First-principles data

According to a collision-limit estimate on PBE0-D3(BJ) with Lindemann falloff, the gas-phase reaction MoO2Cl2 → MoO2Cl + Cl (remark: not checked against measurements) has a log₁₀ k_ub (s⁻¹), upper bound at T = 300 °C and p(N2) = 100 Pa of -21.3.
According to a collision-limit estimate on ωB97M-V//PBE0-D3(BJ) with Lindemann falloff, the gas-phase reaction CH3C(CH3)NH → CH3CNH + CH3 (remark: not checked against measurements) has a log₁₀ k_ub (s⁻¹), upper bound at T = 300 °C and p(N2) = 100 Pa of -15.1.
According to a collision-limit estimate on ωB97M-V//PBE0-D3(BJ) with Lindemann falloff, the gas-phase reaction CH3OH → CH3 + OH (remark: not checked against measurements) has a log₁₀ k_ub (s⁻¹), upper bound at T = 300 °C and p(N2) = 100 Pa of -20.1.
At the a collision-limit estimate on r2SCAN-D4//PBE0-D3(BJ) with Lindemann falloff level, the gas-phase reaction Ni(iPr-dad)2 → Ni(CH3CH(CH3)NCHCHNCHCH3)(iPr-dad) + CH3 (iPr-dad: 1,4-diisopropyl-1,4-diazabutadiene) (remark: not checked against measurements; a ground state's spin is unsure) shows a log₁₀ k_ub (s⁻¹), upper bound at T = 300 °C and p(N2) = 100 Pa of 0.8.
According to transition-state theory on ωB97M-V//PBE0-D3(BJ) with Lindemann falloff, the gas-phase reaction Al(CH3CH(CH2)CH3)2Cp → Al(CH3CH(CH2)CH3)(CH3)Cp + CH3CHCH2 (remark: this method missed its lab check on main-group rates; a bond opens before this saddle, over an unknown barrier) has a log₁₀ k_ub (s⁻¹), upper bound at T = 300 °C and p(N2) = 100 Pa of -4.1.
At the a collision-limit estimate on PBE0-D3(BJ) with Lindemann falloff level, the gas-phase reaction CH3N(CH3)CH2C(CH3)O → CH3N(CH2)CH3 + CH3CO (remark: not checked against measurements) shows a log₁₀ k_ub (s⁻¹), upper bound at T = 300 °C and p(N2) = 100 Pa of -7.0.
According to a collision-limit estimate on CCSD(T)//PBE0-D3(BJ) with Lindemann falloff, the gas-phase reaction CHCCHCHCHO → CHCCHCHCO + H (remark: not checked against measurements) has a log₁₀ k_ub (s⁻¹), upper bound at T = 300 °C and p(N2) = 100 Pa of -15.3.
At the a collision-limit estimate on PBE0-D3(BJ) with Lindemann falloff level, the gas-phase reaction cyclo[CH(CH2CH3)CH2CH2CH2CH2] → cyclo[CH(CH2)CH2CH2CH2CH2] + CH3 (remark: not checked against measurements) shows a log₁₀ k_ub (s⁻¹), upper bound at T = 300 °C and p(N2) = 100 Pa of -13.8.
At the a collision-limit estimate on PBE0-D3(BJ) with Lindemann falloff level, the gas-phase reaction MoOBr4 → MoOBr3 + Br (remark: not checked against measurements) shows a log₁₀ k_ub (s⁻¹), upper bound at T = 300 °C and p(N2) = 100 Pa of 2.3.
At the a collision-limit estimate on CCSD(T)//PBE0-D3(BJ) with Lindemann falloff level, the gas-phase reaction ZrCl3 → ZrCl2 + Cl (remark: not checked against measurements; a ground state's spin is unsure) shows a log₁₀ k_ub (s⁻¹), upper bound at T = 300 °C and p(N2) = 100 Pa of -32.1.
At the a collision-limit estimate on r2SCAN-D4//PBE0-D3(BJ) with Lindemann falloff level, the gas-phase reaction WOF4 → WOF3 + F (remark: not checked against measurements) shows a log₁₀ k_ub (s⁻¹), upper bound at T = 300 °C and p(N2) = 100 Pa of -31.9.
At the transition-state theory on ωB97M(2)//PBE0-D3(BJ) with Lindemann falloff level, the gas-phase reaction AlH2(Me-amd) → AlH2(CH3) + CH3NCNCH3 (Me-amd: N,N'-dimethylacetamidinate) (remark: the same calculation in ωB97M-V missed its lab check on main-group rates; the saddle lies below the separated products; a bond opens before this saddle, over an unknown barrier) shows a log₁₀ k_ub (s⁻¹), upper bound at T = 300 °C and p(N2) = 100 Pa of -10.0.
According to a collision-limit estimate on ωB97M(2)//PBE0-D3(BJ) with Lindemann falloff, the gas-phase reaction CH3NHCHCH2 → CH3NCHCH2 + H (remark: not checked against measurements) has a log₁₀ k_ub (s⁻¹), upper bound at T = 300 °C and p(N2) = 100 Pa of -16.4.
At the a collision-limit estimate on PBE0-D3(BJ) with Lindemann falloff level, the gas-phase reaction SiCl4 → SiCl3 + Cl (remark: not checked against measurements) shows a log₁₀ k_ub (s⁻¹), upper bound at T = 300 °C and p(N2) = 100 Pa of -23.6.
According to a collision-limit estimate on r2SCAN-D4//PBE0-D3(BJ) with Lindemann falloff, the gas-phase reaction Co(CO)3(NO) → Co(CO)3 + NO (remark: not checked against measurements; the program warned about an electronic state) has a log₁₀ k_ub (s⁻¹), upper bound at T = 300 °C and p(N2) = 100 Pa of -5.2.
According to a collision-limit estimate on r2SCAN-D4//PBE0-D3(BJ) with Lindemann falloff, the gas-phase reaction Al(C2H5)2(CH3) → Al(C2H5)(CH3) + C2H5 (remark: not checked against measurements) has a log₁₀ k_ub (s⁻¹), upper bound at T = 300 °C and p(N2) = 100 Pa of -6.9.